We ran LDA on chalcopyrite AgInSe2 and found that its lowest optical phonon at the zone centre (negative if imaginary) is 28.07 cm⁻¹.